Simulation summary

r²SCAN gives Cr2B (I4/mcm) a formation enthalpy of -0.22 eV per atom.
r²SCAN0 predicts that Lu1 Mo1 O4 (C2/c, #15) has a net magnetization of 0.00 μ_B/atom.
r²SCAN gives Ge2 La1 O7 Sc1 (C2, #5) a lattice thermal conductivity along the most conductive direction at 300 K (BTE, r2SCAN) of 4.75 W/(m K).
r²SCAN gives the (0001) face of Ge1 Os1 Sc1 (P-62m, #189) a surface energy σ of 2.17 J m⁻².
PBEsol with the coupling to phonons predicts that B1 Zr1 (R-3m, #166) has a Sommerfeld coefficient of 1.82 mJ/(mol K²).
r²SCAN+rVV10 gives Al1 Te2 Tl1 (I4/mcm, #140) a K0 of 29 GPa.
GGA-PBEsol gives Fe4 Lu1 P2 (P4_2/mnm, #136) (remark: the magnetic order is undecided) a net magnetization of 0.32 μ_B/atom.
phonons alone in r²SCAN, at 300 K predicts that Cu4 Si1 Sr1 (Cmmm, #65) has a r2SCAN electron mean free path at 300 K, including any spin-orbit correction of 8.0 nm and a ρph(300 K) of 14.79 μΩ cm.